First-principles data

r2SCAN+rVV10 gives a (0001) slab of trigonal Na2Ca5Si4S8 in P-3m1 a specific surface energy of 0.3 J/m2. DFT-r2SCAN gives a (211) slab of cubic ErZrRuIr in F-43m a specific surface energy of 2.1 J/m2. DFT-r2SCAN predicts that a (103) slab of tetragonal ZnBeO2 in I-42d has a specific surface energy of 1.6 J/m2. r2SCAN+rVV10 gives a (21-30) slab of hexagonal boron phosphide in P63mc a specific surface energy of 2.2 J/m2. DFT-r2SCAN predicts that a (01-18) slab of trigonal PmCu2BS4 in P3121 has a specific surface energy of 0.7 J/m2. r2SCAN+rVV10 gives a (122) slab of orthorhombic Al3SbTe3 in Amm2 a specific surface energy of 0.5 J/m2. r2SCAN+rVV10 gives the (1-10) surface of (NO)(B2F7) in P1 a specific surface energy of 0.1 J/m2. DFT-r2SCAN gives a (111) slab of tetragonal Tc5Si3 in I4/mcm a specific surface energy of 2.4 J/m2.